{"compound": "Y2IrNi", "space_group": "Fm-3m", "system": "point defect V_Y×, 32-atom cell", "method": "DFT-HSE06", "density of states within about 0.4 eV of the Fermi level [states/eV per atom]": 0.396}
{"compound": "FeCo2", "space_group": "R3m", "system": "point defect V_Co× (6-fold site), 24-atom cell", "method": "DFT-HSE06", "density of states within about 0.4 eV of the Fermi level [states/eV per atom]": 0.329, "spin polarisation near the Fermi level [%]": -37.29, "net spin moment of the cell [μB]": 53.13, "largest spin moment on one atom [μB]": 3.354}
{"compound": "MgNiSi", "space_group": "P4/nmm", "system": "Al substituting for Ni, 1 in 8", "method": "WC", "density of states within about 0.4 eV of the Fermi level [states/eV per atom]": 0.459}
{"compound": "Ti3Ta3Si4", "space_group": "C2", "system": "point defect V_Ti× (site 2 of 2), 30-atom cell", "method": "DFT-PBEsol", "remark": "doubtful: it relaxed to a cell whose proportions differ from the given one's by over 8%", "density of states within about 0.4 eV of the Fermi level [states/eV per atom]": 0.474}
{"compound": "Zr4C3Si", "space_group": "P6_3/mmc", "system": "point defect H_i×, 64-atom cell", "method": "DFT-r2SCAN", "remark": "doubtful", "density of states within about 0.4 eV of the Fermi level [states/eV per atom]": 0.203}
{"compound": "Ca8Bi5S", "space_group": "I-4", "system": "point defect Pb_Bi (site 1 of 2), 1 in 10", "method": "WC", "density of states within about 0.4 eV of the Fermi level [states/eV per atom]": 0.369}
{"compound": "Ti3VC3", "space_group": "Cmcm", "system": "point defect Ta_Ti (site 2 of 2), 1 in 12", "method": "HSEsol", "density of states within about 0.4 eV of the Fermi level [states/eV per atom]": 0.259}
{"compound": "BaIn4Ga3", "space_group": "P4/mmm", "system": "point defect Ga_In×, 32-atom cell", "method": "BEEF-vdW", "density of states within about 0.4 eV of the Fermi level [states/eV per atom]": 0.351}